First-principles data

Formula  Space group  Method  Magnetization M [μ_B/atom]
Be2GaAlO5  #5  r2SCAN  0.00
Mg2HfO4  Fd-3m  r2SCAN  0.00
Cs4Cu3O4  #139  r²SCAN+rVV10  0.00
LiMnO(PO4)  #15  r2SCAN  0.00
NaYO2  I41/amd  r2SCAN  0.00
NaLu3O5  #8  r²SCAN+rVV10  0.00
LaCeFe2O6  #26  HSE06  0.00
TaNbO4I2  Pm  r2SCAN  0.00